DFT results

Crystal, Space group, Method, Calculated bandgap [eV]
PbSiAs₂, R3m, r²SCAN+D3(BJ), 0.19
GaAl₂P₂N, P3m1, HSE06 hybrid DFT, 0.52